Formula  Symmetry  Method  Shear modulus of elasticity [GPa]  Young's modulus [GPa]
AlV2Ti  F-43m  r2SCAN  49.9  132